DFT results

LDA on r²SCAN+rVV10 geometries run on M-phase (P21/c) Hf0.5Zr0.5O2 (-111) film with 6 layers of metal ions and vacuum on both sides, Hf and Zr in alternate planes, with 2 H2O taken up on each face, doped with 2 Y for Hf and 1 O vacancy per 44 Å² cell, dopants in the outermost cation layer at the face with the higher vacuum level before doping (remark: not checked against measurements) finished: solution energy E_sol with respect to C-type Y2O3 and monoclinic HfO2 = -0.226 eV per Y